[PBE] Ga3ScO6 [R3], R3 order with 39% unlike pairs (remark: doubtful: it includes the strain energy of another functional's geometry): relative energy vs. the R3 ordering with 50% heteroatomic pairs = 0.394 meV/atom
[HSE06@PBE] As4P3Br3, 2D sheet, uniaxial strain of +2.4% parallel to the shortest primitive vector, no Poisson relaxation (remark: doubtful): VBM depth below vacuum = 5.78 eV
[LDA] W2IrCo5 [Amm2]: net magnetic moment μ = 0.00 μ_B/atom
[PET-OMat-S (machine-learned potential)] WS3 [P6/mmm] (remark: doubtful: it includes the strain energy of another functional's geometry): energy relative to the P4/nmm phase = 24.65 meV/atom
[PBE] Cr2HfCN2 [P3m1]: mean atomic volume = 10.0 Å³/atom
[PBE] gamma-ZrH: ΔHf = -0.44 eV per atom
[GW (G0W0@PBE)] SiGe [P-3m1]: calculated bandgap = 0.91 eV; vs measured: Si0.5Ge0.5 (alloy, amorphous): optical gap 1.43 eV (film, hydrogenated a-Si,Ge:H, about 50 at.% Ge, magnetron sputtered, Tauc plot)
[LDA] Mg3Cd5O8 [Pm]: ΔHf = -1.84 eV per atom
[PBE] wurtzite GaP (remark: doubtful): direction-averaged optical dielectric constant = 10.35, zero-frequency electronic refractive index (directional average) = 3.216; vs measured: GaP (F-43m): electronic permittivity 9.08; GaP (zincblende, F-43m): refractive index 3.45 (298 K)
[MS2] Na2YTe2F [Cmmm]: calculated bandgap = 1.18 eV
[r2SCAN] In4Ga2As3Sb3 [Amm2], +6.75% [100]/[010] shear strain: near-Fermi-level density of states (DOS, window half-width ≈ 0.4 eV) = 0.288 states/eV per atom
[PBEsol] FePt2Pd [P4/mmm]: near-Fermi-level density of states (DOS, window half-width ≈ 0.2 eV) = 1.152 states/eV per atom, average electron speed at the Fermi level = 2.954 10⁵ m/s, near-EF spin polarization = -39.38 %, maximum site-projected spin moment = 3.205 Bohr magnetons